First-principles data

Q: What does RPBE-D3//r2SCAN+rVV10 give for NF3/fluorinated rutile-TiO2(110) (F_t 5.2 nm⁻², F_br 5.2 nm⁻²) (coverage 0.87 × 10¹⁴ cm⁻², molecular state) (remark: not checked against measurements; depends on the slab's thickness; the surface is metastable, as it has a lower form)?
A: The adsorption energy (negative if bound) is -0.11 eV.

Q: What does r2SCAN give for an In atom (neighbours O at 2.08, 2.13, 2.25 and 2.35 Å; nearest metal Zn at 3.19 Å; 2.1 Å from the defect) with the most spin in its sphere at an O vacancy (charge +1; the missing O was bonded to 3 In; nearest metals In at 2.1 Å, In at 2.2 Å, In at 2.6 Å, In at 3.3 Å and Zn at 3.5 Å) in amorphous phase of In-Ga-Zn-O with 2:1:2 cation stoichiometry (remark: a learned potential made the glass; this form is never the stable one in HSE06)?
A: The net s spin on the atom (in its PAW sphere) is 0.099 electrons, the net p spin on the atom (in its PAW sphere) is 0.079 electrons and the net d spin on the atom (in its PAW sphere) is 0.007 electrons.

Q: What does r2SCAN give for SiGe (F-43m) with B on 3.7% of the Si sites (8.7×10²⁰ cm⁻³) (ordered alloy, periodic array of neutral dopants, at the undoped r2SCAN lattice, no spin-orbit coupling) (remark: not checked against measurements)?
A: The dopant scattering potential for holes (rms matrix element times cell volume, between states 0.65 Å⁻¹ apart and 0.43 eV from the band edge) is 16 eV Å³.

Q: What does ωB97M-V//ωB97X-D3(BJ) give for gas-phase elimination of atomic hydrogen from CHF2Br⁺ yielding CF2Br⁺ (remark: not checked against measurements)?
A: The dissociation energy at 0 K is 1.65 eV.

Task: estimate the HSE06 ΔSCF on r2SCAN+rVV10 geometries result for an F atom (in C5HF6O2; bonded to C; one of 6 alike) of reacted hexafluoroacetylacetone (enol) (split into C5HF6O2 (on Zr) and H (on O)) on bare m-ZrO2(-111) surface (areal coverage of 0.75 per square nanometer) (remark: its lab check passed, but had no case like this; other products may be lower).
Answer: core-level F 1s binding energy (from the vacuum level of the adsorbate-free surface, calibrated to one measured line) 693.32 eV

Task: estimate the r2SCAN result for an N vacancy with added O near the interface of SiO2 on the polar faces of GaN (1.3 Å into the GaN from interface 1, the Ga face, (0001), of GaN against SiO2) (remark: one site in one model; the defect moves or rebonds away from this site; includes a wider rearrangement of the stack; not checked against measurements).
Answer: binding energy (positive if bound) relative to a free O atom (Fermi level at the CBM of GaN) 6.96 eV

Q: What does rev-vdW-DF2 give for *CH3CH + *O → *CH3C + *OH on Ru(10-11) (remark: not checked against measurements)?
A: The reaction energy (each species adsorbed separately) is -0.34 eV.

Q: What does transition-state theory on r2SCAN+rVV10 give for the reaction Ru(EtCp)2 → C14H17Ru* + H* (by C-H scission; Ru(EtCp)2 = bis(ethylcyclopentadienyl)ruthenium) at a full inhibitor layer of 1,3-dimethylimidazol-2-ylidene (bound by IMe → C5H7N2* + ½ H2; 3.4 per nm²), less one molecule per cell, on bare Cu(111) (1.48 nm² cell, gas at 10 Pa) (remark: not checked against measurements; an unconfirmed saddle; assumes that the H is carried off; with estimated vibrations)?
A: The log10 of the net rate per site in s⁻¹, ignoring competing reactions (150 °C) is -8.6, the log10 of the net rate per site in s⁻¹, ignoring competing reactions (250 °C) is -7.1 and the log10 of the net rate per site in s⁻¹, ignoring competing reactions (350 °C) is -6.0.

Q: What does ωB97M-V//ωB97X-D3(BJ) give for the gas-phase dissociative ionization e⁻ + SiHMe2Cl → SiMe2Cl + H⁺ + 2 e⁻ (remark: not checked against measurements)?
A: The thermochemical threshold energy at 0 K is 17.46 eV.

Q: What does ωB97M-V/SMD//B3LYP-D4 give for TS1 for In–O cleavage by HF in the In2O3 cluster model In(OH)F(H2O)-OIn(OH)2(H2O) in aqueous solution (3 further explicit waters, etchant at 1 mol/L, a path on which the metal first binds the new group; at this point: In-F forms)?
A: The In-O Wiberg bond order (bond to the leaving group) is 0.38, the intrinsic atomic orbital charge on the central In is 1.64 e, the intrinsic atomic orbital charge on the leaving O is -0.90 e and the In-F Wiberg bond order (forming bond) is 0.09.

Task: estimate the transition-state theory on rev-vdW-DF2//r2SCAN+rVV10 result for the reaction [C4H9O3P]H* + MoOCl4 → [C4H9O3P]MoOCl3* + HCl at a full inhibitor layer of butylphosphonic acid (bound by BuPO3H2 → PC4H10O3* + ½ H2; 5.6 per nm²) on TiN (100), bare (at a gas pressure of 10 Pa, in a 1.78 nm² simulation cell) (remark: not checked against measurements; each molecule is taken to wait as the bound ion; from a constrained structure, not a true saddle; its electronic state is in doubt; the adsorbed precursor is ionized, so this holds only at about one per cell; with estimated vibrations).
Answer: log10 of the rate constant of the reaction from the adsorbed state in s⁻¹ (400 °C) -37.1

Q: What does DD-PBE0 on HSE06 geometries give for a B_C-F_C pair in 4H-silicon carbide [#186] (4H polytype, charge +1, spin 1/2, on the quasi-cubic site of C and the quasi-cubic site of C, about C1 symmetry, nucleus: Si with 3 C at 1.89 to 1.90 Å and 1 B at 1.96 Å, 6.32 Å from the atom with the most spin) (remark: this charge is never the stable one; the isotropic part lacks core polarization)?
A: The isotropic ²⁹Si hyperfine coupling a is -26.8 MHz and the axial ²⁹Si hyperfine coupling b (A∥ = a + 2b) is -1.81 MHz.

Q: What does RPBE on rescaled r2SCAN geometries give for a single F atom inserted into amorphous Ta4N5 (in one cell, at the highest saddle of the easiest endless path, with nearby atoms Ta 2.00, Ta 2.15, N 2.16, N 2.21 Å away, without zero-point energy) (remark: not checked against measurements; for H in metallic glasses such barriers are mostly above the measured ones; a learned potential made the glass)?
A: The activation energy of permeation (per atom, from F2 gas) is -0.74 eV and the activation energy of diffusion is 2.76 eV.

Q: What does r2SCAN+rVV10 give for a C atom (bonded to 3 H and C; one of 2 alike) of gaseous 2-butyne (free molecule)?
A: The bond length C-H is 1.09 Å and the bond length C-C is 1.45 Å.

Task: estimate the detailed balance with unit sticking on optB88-vdW//rev-vdW-DF2 result for CH3CH2CH2CH3 adsorbed on NiSi(111) exposing both Ni and Si atoms (remark: the same calculation in rev-vdW-DF2 missed its lab check on binding energies).
Answer: log10 of the desorption rate constant in s⁻¹ (200 °C) 10.3, log10 of the desorption rate constant in s⁻¹ (300 °C) 11.1 and log10 of the desorption rate constant in s⁻¹ (400 °C) 11.7

Task: estimate the PBEsol ΔSCF on r2SCAN+rVV10 geometries result for a C atom (bonded to H and 2 C; one of 3 alike) of intact adsorbed pyridine on clean α-Al2O3(0001) (areal coverage of 0.73 per square nanometer) (remark: less sure, as electrons probably drifted into a level that the hole pulls down).
Answer: core-level C 1s binding energy (from the vacuum level of the adsorbate-free surface, calibrated to one measured line) 291.36 eV

Task: estimate the ωB97M-V//ωB97X-D3(BJ) result for a gas-phase ligand-exchange intermediate (reactants Nb(CH3)3Cl2 + BH3, products NbH(CH3)3Cl + BH2Cl) (S = 0, new bonds formed and old bonds not yet broken) (remark: not checked against measurements).
Answer: enthalpy at 298 K relative to the separated reactants -83.7 kJ/mol

Q: What does r2SCAN give for an O atom (bonded to 4 In and 1 Zn at 1.94 to 2.56 Å) in In-Zn-O in the amorphous phase (In:Zn at. ratio 2:1) (defect-free, melt-quenched sample 1) (remark: such values missed their lab check; a learned potential made the glass)?
A: The quadrupole coupling C_Q of ¹⁷O is 1.96 MHz and the field-gradient asymmetry η is 0.59.

Task: estimate the ωB97M-V/SMD//B3LYP-D4 result for H2PO4⁻-assisted hydrolysis of the Si–O bond in Si(OH)2F-OSi(OH)3 (SiO2 cluster model) in aqueous solution (microsolvated by 3 extra waters, 1 mol/L etchant, associative route) (remark: this method missed its lab check).
Answer: Gibbs energy of the reactant complex relative to the separated reactants (25 °C) -16.9 kJ/mol, Gibbs energy of the first transition state relative to the separated reactants (Si-O forms, 25 °C) 23.3 kJ/mol, Gibbs energy of the first intermediate relative to the separated reactants (adduct, 25 °C) 11.9 kJ/mol, Gibbs energy of the second intermediate relative to the separated reactants (adduct, 25 °C) 24.6 kJ/mol, Gibbs energy of the third transition state relative to the separated reactants (H transfer, 25 °C) 43.3 kJ/mol and Gibbs energy of the third intermediate relative to the separated reactants (adduct, 25 °C) 37.0 kJ/mol

Task: estimate the r2SCAN result for an O atom (bonded to 1 In, 1 Ga and 1 Zn; 3.59 Å from the defect) at interstitial H (charge -1; as a hydroxyl; nearest metals Ga at 2.3 Å, Ga at 2.3 Å, Zn at 2.4 Å, Zn at 2.5 Å and In at 3.2 Å) in melt-quenched amorphous InGaZnO4 (quench rate 270 K/ps) (remark: such values missed their lab check; a learned potential made the glass; metals trap two of the electrons, and in HSE06 such forms are almost never as stable as charge +1; includes a lasting rearrangement of the glass).
Answer: quadrupole coupling C_Q of ¹⁷O 3.98 MHz and field-gradient asymmetry η 0.86

Q: What does ωB97M-V/SMD//B3LYP-D4 with 12 explicit outer waters and a learned potential's vibrations give for the aqueous conversion of [Hg(NH3)(OH)(H2O)2]⁺ (seesaw, singlet) to [Hg(NH3)(OH)(H2O)]⁺ (T-shaped, singlet) (H₂O(l) used to balance the equation) (remark: not checked against measurements; unsure by about 10 kJ/mol)?
A: The standard Gibbs energy change at 25 °C is 1.0 kJ/mol.

Task: estimate the PBEsol result for Ca5Pt3 [#140] (DFT-r2SCAN optimised crystal structure).
Answer: mean Fermi velocity 4.62 ×10⁵ m/s

Q: What does ωB97M-V//ωB97X-D3(BJ) give for gaseous RuO3 (name: ruthenium trioxide) (remark: not checked against measurements; unsure, as CCSD(T) disagrees; the double hybrid and the other functionals disagree)?
A: The anion vertical detachment energy is 3.37 eV.

Q: What does r2SCAN+rVV10 give for polar orthorhombic (Pca21) ZrO2 with Pb on 9.38% of the cation sites and compensating vacancies on 4.69% of the O sites (stress-free, one quasi-random Zr29Pb3O61 cell)?
A: The volume per cation site is 34.57 Å³ and the mean polar displacement of the anions from their fluorite sites is 0.276 Å.

Q: What does LDA give for polar Pca2₁ Hf0.5Zr0.5O2 containing Mg on 3.12% of cation sites together with compensating O-site vacancies on 1.56% of O sites ((001) film, -1% biaxial strain, one Zr16Hf15MgO63 SQS) (remark: not checked against measurements)?
A: The lattice constant a is 5.136 Å, the lattice constant b is 4.946 Å and the lattice constant c is 5.061 Å.

Task: estimate the r2SCAN with HSE06 band edges result for interstitial Ar in zinc-blende GeSi [F-43m] (with the pure elements as reservoirs) (remark: a lower state may be missing; not checked against measurements).
Answer: formation energy with Fermi level in mid gap 5.88 eV and most stable charge with Fermi level in mid gap 0.00 e

Task: estimate the r2SCAN+rVV10 result for free-standing InSe monolayer with an Cl adatom (remark: such values missed their lab check).
Answer: transition level above valence band (+1/0) 1.16 eV, transition level below conduction band (+1/0) 0.91 eV and transition level relative to the vacuum level (+1/0) -5.11 eV

Task: estimate the r2SCAN result for a Zn atom (bonded to 4 O; 3.67 Å from the defect) at interstitial H (charge +1; as a hydroxyl; nearest metals Zn at 2.5 Å, Zn at 2.5 Å, Zn at 2.5 Å, In at 2.6 Å and Zn at 3.1 Å) in amorphous In-Ga-Zn oxide (In:Ga:Zn = 1:3:6) (remark: not checked against measurements; a learned potential made the glass; without the cell's charged background, about 0.2 eV higher per unit of positive charge; with the core hole its sign may differ).
Answer: initial-state Zn 1s binding-energy shift (relative to its element's mean in the defect-free film) 0.25 eV and initial-state Zn 1s binding-energy shift (relative to the same atom without the defect) 0.03 eV

Q: What does ωB97M-V without VV10//ωB97X-D3(BJ) give for gaseous SiH3Ph (name: phenylsilane) (remark: not checked against measurements)?
A: The mean static electronic polarizability is 14.6 Å³.

Task: estimate the PBEsol on r2SCAN+rVV10 geometries result for a vacuum-separated HfO2 (001) slab containing 2 cation planes and constructed from the non-centrosymmetric orthorhombic structure (space group Pca2_1) (pristine surfaces, polar along [001], lateral lattice parameters relaxed, initial cell areas, faces identified by the initial polarization) (remark: not checked against measurements; the film left that phase as it relaxed, and what it became depends on the search).
Answer: excess energy per surface area (mean of both faces, relative to the crystal) 0.781 J/m², energy relative to the bulk monoclinic (P21/c) phase 699.0 meV per cation and vacuum level at the polarization's positive face minus that at its negative face 0.00 eV

Q: What does transition-state theory on r2SCAN+rVV10 give for the reaction OH* + BuNH2 → C4H10N* + H2O (BuNH2 = butylamine) on SiOCH, modeled as methylated amorphous SiO2 with 2.8 Si-CH3 and 1.4 OH per nm² (at a gas pressure of 10 Pa, in a 1.45 nm² simulation cell) (remark: not checked against measurements; one patch of a glass that a learned potential made; the slab may have a lower form)?
A: The Arrhenius activation energy of desorption of the gaseous product (250 °C) is 0.31 eV, the log10 of the prefactor of desorption of the gaseous product in s⁻¹ (250 °C) is 15.0 and the log10 of the rate constant of desorption of the gaseous product in s⁻¹ (250 °C) is 12.0.

Q: What does HSE06 ΔSCF on r2SCAN+rVV10 geometries give for a Zr atom (bonded to 4 Br) of gaseous zirconium tetrabromide (ZrBr4) (free molecule) (remark: its lab check passed, but lacked some of these elements; less sure for a transition metal in a compound)?
A: The core-level Zr 3d5/2 binding-energy shift (relative to Zr bonded to 4 Cl in gaseous ZrCl4) is -0.57 eV.